Simulation summary

crystal; system; functional; remark; result
the gas-phase oxidative addition CoCl2 + N2H4 → Co(NH2)2Cl2; -; ωB97X-D3(BJ); a ground state's spin is unsure; "length of the broken N–N bond at the product geometry 2.87 Å; product-state N–N bond order from Mayer analysis (bond broken in the reaction) 0.06; r(Co–N) of the shorter newly formed bond in the product 1.92 Å; MBO(Co-N), shorter new bond, product 0.74; Co-N distance of the longer new bond in the product 1.93 Å; Mayer bond order between Co and N for the longer new bond in the product 0.72"
gas-phase adduct of RuCl2(CO)2 with N2H4 preceding oxidative addition to form Ru(NH2)2Cl2(CO)2; 2S+1 = 1; ωB97X-D3(BJ); -; "internuclear distance R(N-N) of the bond that undergoes scission 1.43 Å; Mayer bond order of the N-N bond cleaved in the reaction 1.06; Ru···N separation for the shorter bond made in the reaction 2.14 Å; MBO of the shorter Ru–N bond formed by the reaction 0.43; Ru-N distance, longer of the reaction's new bonds 3.03 Å; Mayer BO of the longer Ru-N bond created by the reaction 0.03"